scalar-relativistic r2SCAN run on isolated neutral Mg–Sc atom pair, classical trajectories on the repulsive branch of the lowest potential curve found, Mg impinging on stationary Sc, laboratory impact energy (remark: not checked against measurements) finished: nuclear stopping cross section (at 154 eV) = 222 eV Å², nuclear stopping cross section (at 462 eV) = 343 eV Å², nuclear stopping cross section (at 1541 eV) = 508 eV Å², nuclear stopping cross section (at 4622 eV) = 659 eV Å²
scalar-relativistic r2SCAN run on an isolated pair of neutral C and Rb atoms, lowest electronic state found, classical scattering by the repulsive part of the potential, Rb striking C at rest, by laboratory energy (remark: not checked against measurements) finished: nuclear stopping cross section (at 812 eV) = 453 eV Å², nuclear stopping cross section (at 2435 eV) = 763 eV Å², nuclear stopping cross section (at 8116 eV) = 1130 eV Å², nuclear stopping cross section (at 24347 eV) = 1440 eV Å²
scalar-relativistic r2SCAN run on an isolated pair of neutral Pd and Te atoms, lowest electronic state found, classical scattering by the repulsive part of the potential, Pd striking Te at rest, by laboratory energy (remark: not checked against measurements) finished: nuclear stopping cross section (at 183 eV) = 484 eV Å², nuclear stopping cross section (at 550 eV) = 960 eV Å², nuclear stopping cross section (at 1834 eV) = 1800 eV Å², nuclear stopping cross section (at 5502 eV) = 2950 eV Å²
scalar-relativistic r2SCAN run on isolated neutral Na–Hf atom pair, classical trajectories on the repulsive branch of the lowest potential curve found, Na impinging on stationary Hf, laboratory impact energy (remark: not checked against measurements) finished: nuclear stopping cross section (at 113 eV) = 81.8 eV Å², nuclear stopping cross section (at 339 eV) = 141 eV Å², nuclear stopping cross section (at 1129 eV) = 244 eV Å², nuclear stopping cross section (at 3386 eV) = 367 eV Å²
scalar-relativistic r2SCAN run on isolated neutral Zr–Nb atom pair, classical trajectories on the repulsive branch of the lowest potential curve found, Zr impinging on stationary Nb, laboratory impact energy (remark: not checked against measurements) finished: nuclear stopping cross section (at 198 eV) = 455 eV Å², nuclear stopping cross section (at 595 eV) = 902 eV Å², nuclear stopping cross section (at 1982 eV) = 1680 eV Å², nuclear stopping cross section (at 5946 eV) = 2610 eV Å²
scalar-relativistic r2SCAN run on isolated neutral I–W atom pair, classical trajectories on the repulsive branch of the lowest potential curve found, W impinging on stationary I, laboratory impact energy (remark: not checked against measurements) finished: nuclear stopping cross section (at 245 eV) = 695 eV Å², nuclear stopping cross section (at 735 eV) = 1340 eV Å², nuclear stopping cross section (at 2449 eV) = 2530 eV Å², nuclear stopping cross section (at 7346 eV) = 4260 eV Å²
scalar-relativistic r2SCAN run on an isolated pair of neutral Ar and Ge atoms, lowest electronic state found, classical scattering by the repulsive part of the potential, Ar striking Ge at rest, by laboratory energy (remark: not checked against measurements) finished: nuclear stopping cross section (at 155 eV) = 265 eV Å², nuclear stopping cross section (at 465 eV) = 452 eV Å², nuclear stopping cross section (at 1550 eV) = 750 eV Å², nuclear stopping cross section (at 4650 eV) = 1090 eV Å²
scalar-relativistic r2SCAN run on isolated neutral As–Ta atom pair, classical trajectories on the repulsive branch of the lowest potential curve found, As impinging on stationary Ta, laboratory impact energy (remark: not checked against measurements) finished: nuclear stopping cross section (at 141 eV) = 273 eV Å², nuclear stopping cross section (at 424 eV) = 525 eV Å², nuclear stopping cross section (at 1414 eV) = 986 eV Å², nuclear stopping cross section (at 4242 eV) = 1660 eV Å²
scalar-relativistic r2SCAN run on isolated neutral As–Cd atom pair, classical trajectories on the repulsive branch of the lowest potential curve found, Cd impinging on stationary As, laboratory impact energy (remark: not checked against measurements) finished: nuclear stopping cross section (at 250 eV) = 544 eV Å², nuclear stopping cross section (at 750 eV) = 1060 eV Å², nuclear stopping cross section (at 2500 eV) = 1950 eV Å², nuclear stopping cross section (at 7501 eV) = 3070 eV Å²
scalar-relativistic r2SCAN run on an isolated pair of neutral B and Y atoms, lowest electronic state found, classical scattering by the repulsive part of the potential, B striking Y at rest, by laboratory energy (remark: not checked against measurements) finished: nuclear stopping cross section (at 112 eV) = 52.4 eV Å², nuclear stopping cross section (at 336 eV) = 87.5 eV Å², nuclear stopping cross section (at 1122 eV) = 129 eV Å², nuclear stopping cross section (at 3365 eV) = 161 eV Å²
scalar-relativistic r2SCAN run on isolated neutral Br–Xe atom pair, classical trajectories on the repulsive branch of the lowest potential curve found, Br impinging on stationary Xe, laboratory impact energy (remark: not checked against measurements) finished: nuclear stopping cross section (at 161 eV) = 424 eV Å², nuclear stopping cross section (at 483 eV) = 770 eV Å², nuclear stopping cross section (at 1609 eV) = 1380 eV Å², nuclear stopping cross section (at 4826 eV) = 2160 eV Å²
scalar-relativistic r2SCAN run on isolated neutral Sn–Re atom pair, classical trajectories on the repulsive branch of the lowest potential curve found, Sn impinging on stationary Re, laboratory impact energy (remark: not checked against measurements) finished: nuclear stopping cross section (at 164 eV) = 436 eV Å², nuclear stopping cross section (at 491 eV) = 846 eV Å², nuclear stopping cross section (at 1638 eV) = 1620 eV Å², nuclear stopping cross section (at 4913 eV) = 2750 eV Å²
scalar-relativistic r2SCAN run on an isolated pair of neutral Se and Xe atoms, lowest electronic state found, classical scattering by the repulsive part of the potential, Se striking Xe at rest, by laboratory energy (remark: not checked against measurements) finished: nuclear stopping cross section (at 160 eV) = 402 eV Å², nuclear stopping cross section (at 480 eV) = 739 eV Å², nuclear stopping cross section (at 1601 eV) = 1340 eV Å², nuclear stopping cross section (at 4804 eV) = 2100 eV Å²
scalar-relativistic r2SCAN run on isolated neutral Li–Zn atom pair, classical trajectories on the repulsive branch of the lowest potential curve found, Li impinging on stationary Zn, laboratory impact energy (remark: not checked against measurements) finished: nuclear stopping cross section (at 111 eV) = 30.2 eV Å², nuclear stopping cross section (at 332 eV) = 45.6 eV Å², nuclear stopping cross section (at 1106 eV) = 60.5 eV Å², nuclear stopping cross section (at 3318 eV) = 70.0 eV Å²
scalar-relativistic r2SCAN run on isolated neutral Cu–Re atom pair, classical trajectories on the repulsive branch of the lowest potential curve found, Re impinging on stationary Cu, laboratory impact energy (remark: not checked against measurements) finished: nuclear stopping cross section (at 393 eV) = 626 eV Å², nuclear stopping cross section (at 1179 eV) = 1220 eV Å², nuclear stopping cross section (at 3930 eV) = 2370 eV Å², nuclear stopping cross section (at 11791 eV) = 4030 eV Å²
scalar-relativistic r2SCAN run on isolated neutral Zn–Pb atom pair, classical trajectories on the repulsive branch of the lowest potential curve found, Zn impinging on stationary Pb, laboratory impact energy (remark: not checked against measurements) finished: nuclear stopping cross section (at 132 eV) = 231 eV Å², nuclear stopping cross section (at 395 eV) = 450 eV Å², nuclear stopping cross section (at 1316 eV) = 844 eV Å², nuclear stopping cross section (at 3947 eV) = 1400 eV Å²
scalar-relativistic r2SCAN run on isolated neutral Mo–Sn atom pair, classical trajectories on the repulsive branch of the lowest potential curve found, Mo impinging on stationary Sn, laboratory impact energy (remark: not checked against measurements) finished: nuclear stopping cross section (at 181 eV) = 480 eV Å², nuclear stopping cross section (at 542 eV) = 900 eV Å², nuclear stopping cross section (at 1808 eV) = 1670 eV Å², nuclear stopping cross section (at 5425 eV) = 2730 eV Å²
scalar-relativistic r2SCAN run on isolated neutral Mo–Ta atom pair, classical trajectories on the repulsive branch of the lowest potential curve found, Mo impinging on stationary Ta, laboratory impact energy (remark: not checked against measurements) finished: nuclear stopping cross section (at 153 eV) = 320 eV Å², nuclear stopping cross section (at 459 eV) = 656 eV Å², nuclear stopping cross section (at 1530 eV) = 1310 eV Å², nuclear stopping cross section (at 4591 eV) = 2200 eV Å²
scalar-relativistic r2SCAN run on isolated neutral Sc–Os atom pair, classical trajectories on the repulsive branch of the lowest potential curve found, Os impinging on stationary Sc, laboratory impact energy (remark: not checked against measurements) finished: nuclear stopping cross section (at 523 eV) = 639 eV Å², nuclear stopping cross section (at 1569 eV) = 1270 eV Å², nuclear stopping cross section (at 5231 eV) = 2420 eV Å², nuclear stopping cross section (at 15694 eV) = 3880 eV Å²
scalar-relativistic r2SCAN run on isolated neutral Ge–As atom pair, classical trajectories on the repulsive branch of the lowest potential curve found, As impinging on stationary Ge, laboratory impact energy (remark: not checked against measurements) finished: nuclear stopping cross section (at 203 eV) = 384 eV Å², nuclear stopping cross section (at 609 eV) = 726 eV Å², nuclear stopping cross section (at 2032 eV) = 1370 eV Å², nuclear stopping cross section (at 6095 eV) = 2110 eV Å²
scalar-relativistic r2SCAN run on isolated neutral Mg–Kr atom pair, classical trajectories on the repulsive branch of the lowest potential curve found, Mg impinging on stationary Kr, laboratory impact energy (remark: not checked against measurements) finished: nuclear stopping cross section (at 129 eV) = 162 eV Å², nuclear stopping cross section (at 387 eV) = 263 eV Å², nuclear stopping cross section (at 1290 eV) = 430 eV Å², nuclear stopping cross section (at 3870 eV) = 584 eV Å²
scalar-relativistic r2SCAN run on isolated neutral Cs–Pb atom pair, classical trajectories on the repulsive branch of the lowest potential curve found, Cs impinging on stationary Pb, laboratory impact energy (remark: not checked against measurements) finished: nuclear stopping cross section (at 164 eV) = 511 eV Å², nuclear stopping cross section (at 492 eV) = 973 eV Å², nuclear stopping cross section (at 1641 eV) = 1870 eV Å², nuclear stopping cross section (at 4924 eV) = 3110 eV Å²
scalar-relativistic r2SCAN run on isolated neutral In–Pt atom pair, classical trajectories on the repulsive branch of the lowest potential curve found, Pt impinging on stationary In, laboratory impact energy (remark: not checked against measurements) finished: nuclear stopping cross section (at 270 eV) = 707 eV Å², nuclear stopping cross section (at 810 eV) = 1400 eV Å², nuclear stopping cross section (at 2699 eV) = 2690 eV Å², nuclear stopping cross section (at 8097 eV) = 4560 eV Å²
scalar-relativistic r2SCAN run on an isolated pair of neutral Si and Sb atoms, lowest electronic state found, classical scattering by the repulsive part of the potential, Si striking Sb at rest, by laboratory energy (remark: not checked against measurements) finished: nuclear stopping cross section (at 123 eV) = 150 eV Å², nuclear stopping cross section (at 369 eV) = 270 eV Å², nuclear stopping cross section (at 1231 eV) = 467 eV Å²
scalar-relativistic r2SCAN run on an isolated pair of neutral S and Zn atoms, lowest electronic state found, classical scattering by the repulsive part of the potential, S striking Zn at rest, by laboratory energy (remark: not checked against measurements) finished: nuclear stopping cross section (at 149 eV) = 200 eV Å², nuclear stopping cross section (at 447 eV) = 358 eV Å², nuclear stopping cross section (at 1490 eV) = 630 eV Å², nuclear stopping cross section (at 4471 eV) = 894 eV Å²
scalar-relativistic r2SCAN run on isolated neutral Be–Ni atom pair, classical trajectories on the repulsive branch of the lowest potential curve found, Ni impinging on stationary Be, laboratory impact energy (remark: not checked against measurements) finished: nuclear stopping cross section (at 751 eV) = 281 eV Å², nuclear stopping cross section (at 2254 eV) = 461 eV Å², nuclear stopping cross section (at 7513 eV) = 650 eV Å², nuclear stopping cross section (at 22538 eV) = 778 eV Å²
scalar-relativistic r2SCAN run on an isolated pair of neutral C and Ga atoms, lowest electronic state found, classical scattering by the repulsive part of the potential, C striking Ga at rest, by laboratory energy (remark: not checked against measurements) finished: nuclear stopping cross section (at 117 eV) = 61.9 eV Å², nuclear stopping cross section (at 352 eV) = 102 eV Å², nuclear stopping cross section (at 1172 eV) = 161 eV Å², nuclear stopping cross section (at 3517 eV) = 200 eV Å²
scalar-relativistic r2SCAN run on isolated neutral Al–K atom pair, classical trajectories on the repulsive branch of the lowest potential curve found, K impinging on stationary Al, laboratory impact energy (remark: not checked against measurements) finished: nuclear stopping cross section (at 245 eV) = 398 eV Å², nuclear stopping cross section (at 735 eV) = 611 eV Å², nuclear stopping cross section (at 2449 eV) = 886 eV Å², nuclear stopping cross section (at 7347 eV) = 1120 eV Å²
scalar-relativistic r2SCAN run on isolated neutral Fe–Cs atom pair, classical trajectories on the repulsive branch of the lowest potential curve found, Fe impinging on stationary Cs, laboratory impact energy (remark: not checked against measurements) finished: nuclear stopping cross section (at 142 eV) = 258 eV Å², nuclear stopping cross section (at 426 eV) = 490 eV Å², nuclear stopping cross section (at 1420 eV) = 899 eV Å², nuclear stopping cross section (at 4261 eV) = 1420 eV Å²
scalar-relativistic r2SCAN run on isolated neutral S–Lu atom pair, classical trajectories on the repulsive branch of the lowest potential curve found, Lu impinging on stationary S, laboratory impact energy (remark: not checked against measurements) finished: nuclear stopping cross section (at 646 eV) = 674 eV Å², nuclear stopping cross section (at 1937 eV) = 1250 eV Å², nuclear stopping cross section (at 6457 eV) = 2190 eV Å², nuclear stopping cross section (at 19372 eV) = 3390 eV Å²
scalar-relativistic r2SCAN run on an isolated pair of neutral He and Zr atoms, lowest electronic state found, classical scattering by the repulsive part of the potential, He striking Zr at rest, by laboratory energy (remark: not checked against measurements) finished: nuclear stopping cross section (at 104 eV) = 13.9 eV Å², nuclear stopping cross section (at 313 eV) = 20.6 eV Å², nuclear stopping cross section (at 1044 eV) = 26.4 eV Å², nuclear stopping cross section (at 3132 eV) = 27.1 eV Å²
scalar-relativistic r2SCAN run on isolated neutral Co–Y atom pair, classical trajectories on the repulsive branch of the lowest potential curve found, Y impinging on stationary Co, laboratory impact energy (remark: not checked against measurements) finished: nuclear stopping cross section (at 251 eV) = 429 eV Å², nuclear stopping cross section (at 753 eV) = 840 eV Å², nuclear stopping cross section (at 2509 eV) = 1620 eV Å², nuclear stopping cross section (at 7526 eV) = 2530 eV Å²